Simulation summary

tetragonal CuAl2Se4 in P-42m, #111
functional: DFT (PBEsol)
lowest Γ-point phonon frequency excluding acoustic modes (imaginary reported as negative): 75.94 cm⁻¹
e-ph resistivity at 300 K (I ∥ ab): 43.00 micro-ohm cm
c-axis ρ_e-ph at 300 K: 198.7 micro-ohm cm
electron-phonon coupling parameter: 0.303
mean free path of electrons at 300 K: 4.117 nm